Computed values

* diffusion of the Si vacancy along the (112)[1-10] symmetric tilt grain boundary in C11b MoSi2: RPBE (remark: not checked against measurements) defect segregation energy with respect to bulk MoSi2 (negative = bound) -1.33 eV